- low-density a-InGaZnO₄ (ρ = 5.53 g/cm³), Ga atom (bonded to 4 O; 2.83 Å from the defect) at interstitial H (charge -1; as a hydroxyl; nearest metals Ga at 2.4 Å, In at 2.6 Å, In at 2.8 Å, Ga at 2.8 Å and In at 2.8 Å): HSE06 on r²SCAN geometries (remark: such values missed their lab check; a learned potential made the glass; the structure isn't a minimum in HSE06; metals trap two of the electrons, and in HSE06 such forms are almost never as stable as charge +1; includes a lasting rearrangement of the glass) C_Q(⁷¹Ga) -11.1 MHz
- the gas-phase ion-pair formation e⁻ + SiMe2(SMe) → SiMe(SMe)⁺ + CH3⁻ + e⁻: PBE0-D3(BJ)//ωB97X-D3(BJ) (remark: not checked against measurements) thermodynamic threshold energy at 0 K 10.13 eV